Calculated properties

| formula | space group | system | theory | averaged surface energy E_surf [J m⁻²] | mean direction-averaged surface stress (tensile positive) [N/m] |
|---|---|---|---|---|---|
| NiPdSi(11-21) | P-62m | terminated by NiSi over Pd and, on the other side, terminated by 2 Si over 2 Pd | r2SCAN meta-GGA | 1.72 | 2.5 |
| LaFeRhGe2(001) | I-4m2 | terminated by Ge over FeRh and, on the other side, terminated by La over Ge | r2SCAN meta-GGA | 1.29 | -0.3 |
| CuGa2S4(111) | P-42m | terminated by CuGa2 over 3 S and, on the other side, terminated by S over 3 S | r2SCAN meta-GGA | 0.38 | 0.0 |
| Ti5Si2C3 MAX phase(0001) | - | terminated by Ti over C and, on the other side, terminated by Si over Ti and C | r2SCAN meta-GGA | 2.81 | -0.3 |
| YCu2Ge2(001) | I4/mmm | terminated by Y over Ge and, on the other side, terminated by Ge over 2 Cu | r2SCAN meta-GGA | 1.56 | -0.4 |
| Sr4Zn3Al(100) | Pmm2 | terminated by Sr2Zn2 over Sr2ZnAl and, on the other side, terminated by Sr2ZnAl over Sr2Zn2 | r2SCAN meta-GGA | 0.64 | 0.1 |
| Sr7Ru6O21(01-12) | R3 | terminated by SrO (out of SrO2) over SrO2 and Ru and, on the other side, terminated by O (out of SrO2) over Ru | r2SCAN meta-GGA | 1.23 | 0.2 |
| CsCl-type TiFe(111) | - | terminated by Fe over Ti and, on the other side, terminated by Ti over Fe | r2SCAN meta-GGA | 3.32 | 2.3 |